Formula	Space group	System	Theory	Result
Ti3Pt2NiSi3	Imm2	-	SCAN	computed minimum vertical band gap 1.036 eV
W4Se5Te3	Cm	+1.2% [010] uniaxial strain	rev-vdW-DF2	computed minimum vertical band gap 1.045 eV
SnH3BrClF	Pnma	-	HSE06+D3(BJ)	computed minimum vertical band gap 4.045 eV; reciprocal of the direction-averaged inverse hole effective mass 2.999 mₑ
In5PSb4	I-4	pressurized to 3 GPa	r2SCAN	computed minimum vertical band gap 0.504 eV
Cs2Hg2S3	C2/m	-	GW (G₀W₀@r2SCAN)	computed minimum vertical band gap 1.700 eV
S	P21/c	+1% biaxial strain in the (010) plane	r2SCAN+D4	computed minimum vertical band gap 2.614 eV
Ba3SrNb2O9	P-3m1	+1.2% uniaxial strain along [11-20]	B3PW91	computed minimum vertical band gap 4.767 eV
SrAg2C2O6	P-3	-	rev-vdW-DF2	computed minimum vertical band gap 2.874 eV